Computed values

The lanthanum-zirconium pair (La_Hf–Zr_Hf) in ferroelectric orthorhombic hafnium(IV) oxide (charge 0, spin 1/2, about C1 symmetry, nucleus: Hf with 7 O at 2.03 to 2.26 Å, 4.01 Å from the atom with the most spin) was studied in DFT-HSE06 (remark: a lower, rearranged state exists; the electron may be partly the host's own; the isotropic part lacks core polarization), where its principal component of A(¹⁷⁷Hf) with the smallest absolute value equals 8.25 MHz, its ¹⁷⁷Hf principal hyperfine coupling constant (middle by magnitude) equals 8.47 MHz and its hafnium-177 hyperfine interaction tensor eigenvalue farthest from zero equals 23.4 MHz. Within DFT-HSE06, Al on Zr's site next to N on O's site in HfZrO4 in Pc (polar orthorhombic phase, Hf and Zr in alternate (001) planes, charge +3, spin 1/2, on the O site with 1 Hf and 2 Zr at a mean 2.11 Å, about C1 symmetry, nucleus: Hf with 7 O at 2.06 to 2.30 Å, 3.1 Å from the atom with the most spin) (remark: the isotropic part lacks core polarization) is found to have a principal component of A(¹⁷⁷Hf) with the smallest absolute value of 17.0 MHz, a ¹⁷⁷Hf principal hyperfine coupling constant (middle by magnitude) of 17.2 MHz and a hafnium-177 hyperfine interaction tensor eigenvalue farthest from zero of 25.5 MHz.